First-principles data

Cu in Fm-3m, interstitial C paired with Al substituting for Cu, separated by 3.20 Å, 3 host atoms adjacent to both, 6 Cu around C, 108-site supercell
functional: r2SCAN
remark: not checked against measurements
binding energy (positive if they attract): -0.047 eV